First-principles data

According to r²SCAN+rVV10, a W atom (in Cl5W; bonded to 5 Cl, and to O of the surface) of reacted WCl6 (split into Cl5W (on O and Zr) and Cl (on Zr)) on bare monoclinic ZrO2(-111) (coverage 0.75 per nm²) (remark: other products may be lower) has a shortest W-Cl bond distance of 2.27 angstrom, a maximum W–Cl bond length of 2.43 angstrom, a W(adsorbate)-O(surface) bond distance of 1.78 angstrom and a height above the topmost non-hydrogen atom of the adsorbate-free surface of 2.0 angstrom.

According to LAK on r²SCAN geometries, MgZnO2 (Pmc21) with Sn on 6.25% of the Zn sites (1.3×10²¹ cm⁻³) (ordered alloy, periodic array of neutral dopants, at the undoped r2SCAN lattice, no spin-orbit coupling) (remark: not checked against measurements; one dopant per cell can't show mixed charge states) has a free-carrier-to-dopant ratio n_free/N_dop (carriers in host bands) of 0.00.

According to PBEsol on HSE06 geometries, F substituting for O neighboring Lu substituting for Hf in baddeleyite-type HfO₂ (charge +1, spin 1/2, on the O site with 3 Hf at a mean 2.08 Å, about C1 symmetry, nucleus: F with 2 Hf at 2.11 to 2.27 Å and 1 Lu at 2.22 Å, part of the defect, 2.8 Å from the atom with the most spin) has a spin density integrated over the atom's Voronoi cell of 0.001 electrons.

According to rev-vdW-DF2, the band of the bend of CH bonded to two C and Hf (mixed with the C-C stretch of CH bonded to two C and Hf; the 4th highest in wavenumber of 6 such; 2 modes per cell) at the reacting site after the step HfCp(NMe2)3 → Hf(C5H5)(NMe2)2* + NMe2* on adsorbate-free Si(100) with tilted dimers in a p(2×2) arrangement (1.2 nm² surface cell) (remark: not checked against measurements; the product may have lower forms) has an IR band intensity per simulation cell (electric field along the surface normal) of 4.4 km/mol.

According to r²SCAN+rVV10, the reaction Si-CH3 + H2S → Si-SH + CH4 of one molecule with one Si-CH3 bond in organosilicate glass (SiCOH) with one methyl group to three Si (modelled as Si30C10O55H30) (at one 1.83 Å bond picked as typical, with the attacked Si bonded to 3 O and 1 C, and the leaving C to 3 H and 1 Si at angles of 110°, 111° and 112° to the bond) (remark: this method missed its lab check on reaction energies; the glass is a bond-switching model) has an overall reaction energy from the separated molecule and glass to the reacted glass and gaseous by-product (negative if exothermic) of -0.62 eV.

According to DD-PBE0 on HSE06 geometries, Ru on Ge's site in diamond-cubic Ge [Fd-3m] (at the measured lattice, charge -1, spin 1/2, about C3v symmetry, nucleus: Ge with 1 Ru at 2.37 Å and 3 Ge at 2.45 Å, 2.37 Å from the atom with the most spin) (remark: sensitive to the k-mesh) has a spin density integrated over the atom's Voronoi cell of 0.076 electrons.

At the HSE level, C substituting for O neighboring an O vacancy in monoclinic Ga₂O₃ (O sites: CN = 4 to Ga, d_avg = 2.01 Å, and CN = 3 to Ga, d_avg = 1.87 Å, M = 1 μB (q = -1), 0 μB (q = -2), metastable at q = -1) (remark: one charge is never the lowest (negative U); such energies were too low in their lab check) shows a vertical photoionization energy for electron emission from charge state -2 of 2.18 eV.

At the GGA-PBEsol level, K substituting for C in 4H-SiC (hexagonal C position in the 4H lattice, charge q = +1, 2 unpaired e⁻) (remark: from a small supercell, whose images affect the defect strongly) shows an interatomic separation r(K-Si) for the 4 Si atoms closest to K of 2.63 angstrom.